Computed values

Pentakis(dimethylamido)tantalum adsorbed on TiN(111), with a full layer of O in the places of the next N, and H on one O in three (0.93 nm² cell, gas at 10 Pa) was studied in transition-state theory on rev-vdW-DF2//r²SCAN+rVV10 (remark: not checked against measurements), where its log10 θ_mol,eq (fractional, non-reactive) at 250 °C equals -7.1.